First-principles data

Compound, Space group, Case, Theory, Remark, Result, measured
Nb4SnC2S, "P-6m2, hexagonal", -, BEEF-vdW, -, density of states N(E) averaged over approximately EF ± 0.4 eV 0.473 states/eV per atom, -
Hf-Zr-In compound HfZr5In6, "Immm, orthorhombic", -, PBEsol, -, density of states N(E) averaged over approximately EF ± 0.4 eV 0.671 states/eV per atom; G_VRH 54.07 GPa; isotropic Young's modulus in the Voigt–Reuss–Hill (VRH) scheme 138.4 GPa; Poisson's ratio νH in the Hill approximation 0.280; vL (polycrystal) 4.524 km s⁻¹; transverse elastic wave velocity in the polycrystal 2.500 km s⁻¹, -
InTaO4, I41md, "neutral O vacancy (next to 1 In and 2 Ta), 24-atom cell", PBEsol, -, median of the energy distribution of optical transitions 5.921 eV, -
InGaAl3Sb5, P1, "Tl substituting for Al (site 3 of 3), 1 in 9", r2SCAN, -, ΔE_sub 0.79 eV, -
Pd8AuSn2, Immm, -, PBEsol, -, average volume per atom 16.2 Å³/atom, -
NbW3Mo, Fmm2, "(010) surface, 4.5 Å film", MACE-MPA-0 (machine-learned potential), -, surface energy per unit area 2.79 J/m^2, -
BaSnO3 (barium tin oxide), "C2/c, monoclinic", "(001) face, 11.0 Å film", HSE06, -, IP 5.53 eV, BaSnO3 (Pm-3m): ionisation energy 7.01 eV
ordered InTe0.5S0.5, "Pmn21, orthorhombic", -, PET-MAD-S 1.6 (machine-learned potential), doubtful: it relaxed to a cell whose proportions differ from the given one's by over 8%, lowest Γ-point phonon frequency excluding acoustic modes (imaginary reported as negative) 32.92 cm^-1, -
Sc-Zr-Bi compound ScZr2Bi, "Cmcm, orthorhombic", "(110) face, 8.3 Å film", HSE06, -, WF 3.44 eV, -
Ti-V-Rh compound Ti5VRh6, "Immm, orthorhombic", -, BEEF-vdW, -, density of states N(E) averaged over approximately EF ± 0.4 eV 0.802 states/eV per atom, -
diamond (C), -, "substitutional chlorine, 1 in 54", r2SCAN, -, ΔE_sub 15.58 eV, -
Ca-In-Ga compound Ca3InGa, -, "film, in (001) orientation,, about 8 Å thick ({110} on the underlying tetragonal axes), with Ba for the outermost Ca", PBEsol, -, density of states N(E) averaged over approximately EF ± 0.2 eV 0.803 states/eV per atom, -
Hf-Mn-Ir compound Hf3MnIr2, "P4/mmm, tetragonal", "(110) face, 4.6 Å film", HSE03, doubtful: it includes the strain energy of another functional's geometry, surface energy per unit area 1.48 J/m^2, -
NbIr3, Pm-3m, "Ru substituting for Nb, 1 in 8", r2SCAN, -, unit-cell edge length a 3.892 Å; mean dopant–neighbour distance over the 12 closest atoms 2.728 Å; per-atom volume change ΔV/V0 -0.560 %, -
Al-Ta-W compound AlTa2W5, "Pm, monoclinic", -, r2SCAN, -, mean interatomic distance between tantalum and its 14 nearest neighbouring atoms 2.951 Å, -
TaNbO5 (tantalum niobium oxide), "C2, monoclinic", "hydrogen-on-oxygen substitution (site 1 of 6), 1 in 20", r²SCAN+D3(BJ), -, ΔE_sub 5.12 eV, -